| Formula | Symmetry | System | Method | Remark | Result |
|---|---|---|---|---|---|
| CsNa2Au3Bi2 | R-3m | - | optPBE-vdW | doubtful: it relaxed to a cell whose proportions differ from the given one's by over 8% | theoretical min. direct gap 0.352 eV |
| Mg2Sn2P3Sb | C2 | - | HSE06 | - | formation energy per atom -0.32 eV per atom |
| YMoN3 | Cmcm | - | mBEEF | doubtful | directionally averaged hole effective mass (harmonic mean) 0.807 m₀ |
| CaCo2SiSb | Fmm2 | - | r2SCAN | - | near-Fermi-level density of states (DOS, window half-width ≈ 0.4 eV) 0.581 states/eV per atom; maximum phonon frequency at Γ (simulation cell) 388.2 cm⁻¹ |
| In2GaAl2N5 | R3m | uniaxial strain ε = +1% along [1-100] | PBEsol | without LO-TO splitting | ω_max(Γ) 808 cm⁻¹ |
| GaAl4Sb2N3 | C2 | - | PBEsol | - | lowest optical phonon frequency at Γ (imaginary shown as negative) -86.49 cm⁻¹ |
| Cu2Al3 | P-3m1 | - | HSE06 | - | formation energy per atom -0.17 eV per atom |
| RbHgAlF6 | P312 | - | HSE06 | - | theoretical band-gap energy 5.28 eV |